At the a collision-limit estimate on ωB97M-V//PBE0-D3(BJ) level, the gas-phase reaction Fe(vtms)(CO)4 → Fe(CO)4 + SiMe3(vinyl) (vtms: vinyltrimethylsilane) (remark: not checked against measurements; unsure, as CCSD(T) disagrees; a ground state's spin is unsure) shows a maximum possible log10 k∞ at 200 °C, k∞ in s⁻¹ of 8.6, a maximum possible log10 k∞ at 300 °C, k∞ in s⁻¹ of 10.8 and a maximum possible log10 k∞ at 400 °C, k∞ in s⁻¹ of 12.4.